Simulation summary

Formula & Space group & System & Functional & Remark & Result \\
\hline
Li$_{2}$CsCl$_{3}$ & No. 60 & p-type transport & HSE06 + SOC & - & peak τ-scaled power factor σS²/τ at 300 K 10 ×10¹⁰ W/(m K² s); peak τ-scaled power factor σS²/τ at 600 K 17 ×10¹⁰ W/(m K² s); peak τ-scaled power factor σS²/τ at 900 K 20 ×10¹⁰ W/(m K² s) \\
SnAsO$_{4}$F & No. 62 & p-type transport & HSE06 + SOC & - & peak τ-scaled power factor σS²/τ at 300 K 9.3 ×10¹⁰ W/(m K² s); peak τ-scaled power factor σS²/τ at 600 K 14 ×10¹⁰ W/(m K² s); peak τ-scaled power factor σS²/τ at 900 K 15 ×10¹⁰ W/(m K² s) \\
AgYSi & No. 189 & electron carriers & r²SCAN + SOC & The undoped crystal's own electrons and holes change the coefficient by 10 μV/K or more up to 10²⁰ per cm³ at 300 K, up to 10²¹ at 600 K and up to 10²¹ at 900 K, and the second set's often at heavier doping and lower temperature too. Those values hang on the overlap, and on giving electrons and holes the same relaxation time. r2SCAN can close a real gap. HSE06 gives these bands no gap & peak τ-scaled power factor σS²/τ at 300 K 2.2 ×10¹⁰ W/(m K² s); peak τ-scaled power factor σS²/τ at 600 K 5.4 ×10¹⁰ W/(m K² s); peak τ-scaled power factor σS²/τ at 900 K 8.2 ×10¹⁰ W/(m K² s) \\
TaAg$_{3}$Ca$_{2}$O$_{6}$ & No. 12 & p-type transport & HSE06 + SOC & - & peak τ-scaled power factor σS²/τ at 300 K 43 ×10¹⁰ W/(m K² s); peak τ-scaled power factor σS²/τ at 600 K 65 ×10¹⁰ W/(m K² s); peak τ-scaled power factor σS²/τ at 900 K 73 ×10¹⁰ W/(m K² s) \\
distrontium cerium oxide (Sr$_{2}$CeO$_{4}$) & No. 55 & electron carriers & HSE06 + SOC & The electrons are so heavy that they may hop rather than move in bands, which the calculation assumes & peak τ-scaled power factor σS²/τ at 300 K 9.4 ×10¹⁰ W/(m K² s); peak τ-scaled power factor σS²/τ at 600 K 9.2 ×10¹⁰ W/(m K² s); peak τ-scaled power factor σS²/τ at 900 K 7.7 ×10¹⁰ W/(m K² s) \\
Sr$_{3}$Si$_{2}$B$_{6}$O$_{16}$ & No. 2 & p-type transport & r²SCAN + SOC & The holes are so heavy that they may hop rather than move in bands, which the calculation assumes & peak τ-scaled power factor σS²/τ at 300 K 8.3 ×10¹⁰ W/(m K² s); peak τ-scaled power factor σS²/τ at 600 K 9.0 ×10¹⁰ W/(m K² s); peak τ-scaled power factor σS²/τ at 900 K 8.0 ×10¹⁰ W/(m K² s) \\
F1 Ga1 O4 S1 & C2/c, No. 15 & electrons in the conduction band & r²SCAN + SOC & - & peak τ-scaled power factor σS²/τ at 300 K 3.0 ×10¹⁰ W/(m K² s); peak τ-scaled power factor σS²/τ at 600 K 8.5 ×10¹⁰ W/(m K² s); peak τ-scaled power factor σS²/τ at 900 K 15 ×10¹⁰ W/(m K² s) \\
GaBaGeH & No. 156 & p-type transport & r²SCAN + SOC & The undoped crystal's own electrons and holes change the coefficient by 10 μV/K or more up to 10¹⁸ per cm³ at 600 K and up to 10¹⁹ at 900 K, and the second set's often at heavier doping and lower temperature too. Those values, of which some even have their sign reversed, hang on the gap, and on giving electrons and holes the same relaxation time. r2SCAN usually makes a gap too narrow. HSE06 gives these bands a gap of 0.81 eV & peak τ-scaled power factor σS²/τ at 300 K under the constraint abs(S) ≥ 100 μV K⁻¹ 5.5 ×10¹⁰ W/(m K² s); peak τ-scaled power factor σS²/τ at 600 K under the constraint abs(S) ≥ 100 μV K⁻¹ 32 ×10¹⁰ W/(m K² s) \\